Computed values

| Crystal | Symmetry | Method | Result |
|---|---|---|---|
| Rh2AuSn | Fm-3m | r²SCAN | avg. Bader vol. (Rh) 16.0 Å^3; avg. Bader vol. (Au) 17.2 Å^3; avg. Bader vol. (Sn) 15.1 Å^3 |
| TiNbWZn | P4mm | r²SCAN | ε″ (interband, 0.5 eV) 58; ε″ (interband, 0.75 eV) 45; ε″ (interband, 1 eV) 32; ε″ (interband, 1.25 eV) 31; ε″ (interband, 1.5 eV) 33; ε″ (interband, 2 eV) 25 |
| KBe2AlF8 | R-3m | r²SCAN | E(VB) − E(VB−1) 0.00 eV |
| Tc8N | P-3m1 | r²SCAN | avg. Bader vol. (Tc) 14.1 Å^3; avg. Bader vol. (N) 7.5 Å^3 |